compound  space group  method  electron effective mass m* [m0]
monoclinic Fe4YGd3O12  Pm, No. 6  r²SCAN+U  4.90
tetragonal VBa3O5  P4/ncc, No. 130  r²SCAN+U  4.30
monoclinic Cs2PtSe2O6  C2/m, No. 12  r²SCAN  1.10
triclinic NpCaLi2Cl8  P-1, No. 2  r²SCAN+rVV10  14.00
tetragonal Sc2Cu2Sr3O5Se2  I4/mmm, No. 139  r²SCAN  0.37
trigonal CrLaTeO6  P-31c, No. 163  r²SCAN+U  1.40
monoclinic LiCoCO7P  P2_1, No. 4  r²SCAN+U  1.30
Rb3La2CeS6  C2/m  r²SCAN+rVV10  1.00
SnNb3(PO4)6  R3  r²SCAN  4.10
rhombohedral BiY3S6  R-3, No. 148  r²SCAN+rVV10  0.96
C6H4F8N2P4  P-1  r²SCAN+rVV10  2.50
trigonal W2GdTlO8  P-3m1, No. 164  r²SCAN  1.40
orthorhombic C16H16CaO5S  Cmc2_1, No. 36  r²SCAN+rVV10  14.00
trigonal ReScBaO6  P312, No. 149  r²SCAN  2.10
MnGaTaO6  P42nm  r²SCAN+U  1.00
orthorhombic AtI  Cmcm, No. 63  r²SCAN+rVV10  0.97
triclinic C24H12I4N2  P-1, No. 2  r²SCAN+rVV10  5.90
Hg2GeS4  I-4  r²SCAN  0.20
orthorhombic ThNaK2F8  Pmmm, No. 47  r²SCAN  16.00
monoclinic PuTlLiCl5  C2/c, No. 15  r²SCAN+rVV10  25.00
tetragonal YBaF5  P4/mmm, No. 123  r²SCAN  0.69
rhombohedral AgK6F12  R-3, No. 148  r²SCAN  14.00
hoernesite (Mg3(AsO4)2·8H2O)  -  r²SCAN+rVV10  0.49
monoclinic Lu2O4  C2/m, No. 12  r²SCAN  3.60